{"compound": "isolated Ru_ad on Ag(111) (biaxial tension, ε = 1.5%)", "method": "transition-state theory on r²SCAN+rVV10", "remark": "not checked against measurements; only a scale, as the barrier is under 3 kT", "jump rate per path along the easiest diffusion direction at 25 °C [s⁻¹]": 3.1e+11, "jump rate per path along the easiest diffusion direction at 100 °C [s⁻¹]": 4.4e+11, "jump rate per path along the easiest diffusion direction at 250 °C [s⁻¹]": 6.4e+11, "jump rate per path along the easiest diffusion direction at 400 °C [s⁻¹]": 8e+11}
{"compound": "conversion of adsorbed Hf(NH3)Cl to adsorbed Hf(HCl)(NH2) on the Hf/N-terminated HfN(100) surface", "method": "harmonic transition-state theory on RPBE//rev-vdW-DF2", "remark": "the path's real top is probably higher; probably too high; only an estimate, as no saddle converged; a reactant or product has no intact minimum", "log10(kf/s⁻¹) at 200 °C": -4.1, "log10(kf/s⁻¹) at 300 °C": -1.1, "log10(kf/s⁻¹) at 400 °C": 1.0}
{"compound": "H2 adsorbed on Ru/Si-terminated CsCl-type RuSi(110) precovered with 14.4 Si per nm²", "system": "0.97 nm² cell", "method": "rev-vdW-DF2", "remark": "this method missed its lab check on clean surfaces", "Ead (negative = bound) [eV]": -0.06}
{"compound": "bare Mo(110)", "system": "N atom (bonded to O and Co, and to 3 Mo of the surface) of intact adsorbed Co(CO)3(NO), coverage 0.89 per nm²", "method": "r²SCAN ΔSCF on r²SCAN+rVV10 geometries", "remark": "its lab check passed, but had no case like this", "EB(N 1s) (EF = 0, calibrated to one experimental line) [eV]": 398.88}
{"compound": "perovskite-phase SrZrO3 with Mg occupying 1 of the Sr sites in 8 formula units", "system": "stress-free, space group Pm, pseudocubic axes a ≤ b ≤ c", "method": "PBEsol on r²SCAN+rVV10 geometries", "remark": "not checked against measurements", "mean Born effective charge Z*aa of Zr [e]": 5.96, "average Born effective charge of Zr along the b axis [e]": 5.83, "mean Z*cc(Zr) [e]": 5.75, "mean Born effective charge Z*aa of O [e]": -2.80, "average Born effective charge of O along the b axis [e]": -2.75, "mean Z*cc(O) [e]": -2.73}
{"compound": "amorphous In-Ga-Zn oxide (In:Ga:Zn = 1:2:1)", "system": "O atom (bonded to 1 Ga and 2 Zn at 1.82 to 1.93 Å) (the higher in coupling of 2 such), defect-free, quenched sample 6", "method": "r²SCAN with semicore states", "remark": "such values missed their lab check; a learned potential made the glass", "¹⁷O quadrupole coupling constant (C_Q) [MHz]": 5.80}
{"compound": "CH2CCHNH* dissociating to CH2CCHN* + H* on Al/Cu-terminated θ-CuAl2(101)", "method": "harmonic transition-state theory on RPBE//rev-vdW-DF2", "remark": "the surface itself rearranges", "lg(k_rev/s⁻¹) at 300 °C, site-normalised, unit coverages": 1.8}
{"compound": "post-reactive complex in the gas-phase reaction of TaHF4 with H2 to give TaH2F3 and HF", "system": "singlet", "method": "ωB97X-D3(BJ)", "S_rel (298 K, 1 bar, separated reactants as zero) [J/(mol K)]": -94.6, "q_Hirshfeld (first reactant fragment) [e]": -0.12}